Simulation summary

Sn on Ga's site with added H near the interface of amorphous Al2O3 on β-Ga2O3(-201), 0.5 Å into β-Ga2O3 from interface 1
functional: r2SCAN
remark: one site in one model; one charge is only metastable; the same calculation in HSE06 missed its lab check
transition level above valence band of β-Ga2O3 (+2/+1): 3.27 eV

V_O + 2H defect close to the β-Ga2O3(-201)/amorphous SiO2 interface, 1.0 Å into β-Ga2O3 from interface 1
functional: HISS
remark: one site in one model; a metastable level in HSE06; the passivant doesn't stay bonded at the defect; includes a wider rearrangement of the stack; its depth differs with its charge; the same calculation in HSE06 missed its lab check
transition level above valence band of β-Ga2O3 (+3/+2): 1.69 eV